DFT results

When TaB in Cmcm is calculated with DFT (PBEsol), the transverse wave speed c_T in a polycrystalline solid is 3.986 km/s and the Debye temperature Θ_D from the average sound velocity is 586.9 K.
When cubic Ba₂GaBiO₆ in Fm3̄m is calculated with B1WC, the volume is 13.5 Å³ per atom.